DFT results

the reaction SiFCH3* → SiCH3* + F* on Ru(0001) by RPBE//rev-vdW-DF2 -> E$_{a}$ from the adsorbed reactant 0.88 eV
H-transfer step from adsorbed CH$_{2}$NH$_{2}$ to the Mo(110) surface, CH$_{2}$NH$_{2}$* → CHNH$_{2}$* + H* by RPBE//rev-vdW-DF2 -> E$_{a}$ from the adsorbed reactant 0.65 eV
CH$_{2}$CCCHCH$_{2}$CHC* dissociation into CCHCH$_{2}$CHC* and CH$_{2}$C* on Ir(111) by RPBE//rev-vdW-DF2 -> E$_{a}$ from the adsorbed reactant 0.79 eV
H-transfer step from adsorbed CH$_{3}$C(O)CHC(CH$_{2}$)O to the Rh(111) surface, CH$_{3}$C(O)CHC(CH$_{2}$)O* → CH$_{2}$C(O)CHC(CH$_{2}$)O* + H* by r2SCAN+rVV10//rev-vdW-DF2 (remark: the same calculation in rev-vdW-DF2 missed its lab check; the slab's lower magnetic state isn't used) -> E$_{a}$ from the adsorbed reactant 0.20 eV
breakdown of Si$_{3}$H$_{8}$ already adsorbed on Co/Si-terminated CoSi(100) into SiH$_{3}$SiH$_{2}$* and SiH$_{3}$* by r2SCAN+rVV10//rev-vdW-DF2 (remark: the same calculation in rev-vdW-DF2 missed its lab check; an adsorbate has partly split; it probably has a faster way to split; the slab's lower magnetic state isn't used) -> E$_{a}$ from the adsorbed reactant 0.49 eV
H-transfer step from adsorbed CH$_{3}$C(N)CH$_{2}$O to the Cu(111) surface, CH$_{3}$C(N)CH$_{2}$O* → CH$_{3}$C(N)CHO* + H* by r2SCAN+rVV10//rev-vdW-DF2 (remark: the same calculation in rev-vdW-DF2 missed its lab check) -> E$_{a}$ from the adsorbed reactant 0.97 eV
reaction Rh(Me-amd)* → Rh* + Me-amd* on Al/Rh-terminated RhAl(110), Me-amd: N,N'-dimethylacetamidinate by rev-vdW-DF2 (remark: this method missed its lab check) -> E$_{a}$ from the adsorbed reactant 0.08 eV
MoOI* → MoO* + I* on the Si-terminated (10-11) surface of hexagonal MoSi$_{2}$ by optB88-vdW//rev-vdW-DF2 (remark: the same calculation in rev-vdW-DF2 missed its lab check) -> E$_{a}$ from the adsorbed reactant 0.86 eV